According to LDA, the (1 1 0) surface of CNY4 (space group Imma) (thickness t = 5.0 Å) has a density of states within about 0.2 eV of the Fermi energy of 0.859 states/eV per atom. According to r2SCAN+SOC, a mercury-for-gallium substitution (12-fold site) in Ga3N2Y7 (space group P2/m) (site fraction 1/6) has a substitution energy E_sub of -0.04 eV.